Simulation summary

| Compound | Symmetry | System | Theory | Result |
|---|---|---|---|---|
| In₄AlP₄As | I4̄m2 | - | DD-r2SCANH | computed energy band gap 1.7 eV |
| Na₂CsNbO₄ | I4̄2m | -2% equibiaxial strain in (001) | r2SCAN+D3(BJ) | energy difference ΔE with respect to the unstrained lattice 4.454 meV atom⁻¹; mean in-plane stress σ_∥ (positive = tensile) -2.051 GPa |